Calculated properties

| Compound | Case | Theory | Mean Born effective charge on Nb atoms [e] | Mean Born effective charge on Zr atoms [e] | Mean Born effective charge on Mg atoms [e] | Mean Born effective charge on O atoms [e] |
|---|---|---|---|---|---|---|
| monoclinic (P21/c) ZrO2 with Mg on 6.25% of the cation sites and Nb on 12.5% of the cation sites | stress-free, one quasi-random Zr26Nb4Mg2O64 cell | r2SCAN+rVV10 | 6.16 | 5.33 | 2.43 | -2.63 |